Computed values

Ba3Ti2O7 (Fmm2), -2.25% uniaxial strain along [010] / r2SCAN meta-GGA (remark: without LO-TO splitting) / highest phonon wavenumber at q = 0 (without LO–TO splitting) 659 cm⁻¹
cubic MgLiCuZn (F-43m, no. 216) / PET-MAD-S 1.6 (machine-learned potential) (remark: without LO-TO splitting) / highest phonon wavenumber at q = 0 (without LO–TO splitting) 361 cm⁻¹